With rev-vdW-DF2//r2SCAN+rVV10, we obtain for the etch reaction ZrF4(s) + 2 C2H6(g) → ZrF2(C2H5)2(g) + 2 HF(g) of bulk ZrF4 [C2/c] (remark: only r2SCAN+rVV10 has a lab check's verdict) an overall energy of reaction per atom etched of 6.79 eV.